First-principles data

PET-OMAD-S (machine-learned potential) run on Sb4Te3 (No. 166), Mg substituting for Sb (Mg_Sb) (6-fold site), sublattice concentration 1/16 finished: ΔE_sub = -1.37 eV
r²SCAN run on LaAu2Ge2 (I4/mmm), Cu substituting for Au, 1 in 10 finished: ΔE_sub = 0.12 eV
r²SCAN run on Cu2Ga7Sr3 (No. 12), Zn substituting for Cu (Zn_Cu), sublattice concentration 1/6 finished: ΔE_sub = -0.02 eV
HSE run on C2HfN2Ti7 (No. 25), O substituting for N (O_N) (next to 2 Hf and 4 Ti), sublattice concentration 1/6 finished: ΔE_sub = -1.43 eV